{"compound": "clean Mo(110)", "system": "band of the antisymmetric W-F stretch of F bonded to Mo and W (the lower in wavenumber of 2 such; one mode per cell) at the reacting site before the step WF4* → WF3* + F* (earlier: WF6 dissociates at its bond to F, then the fragment gives F to the face), 1.1 nm² surface cell", "method": "PBEsol", "mean length of the bonds involved in the stretch [Å]": 1.980}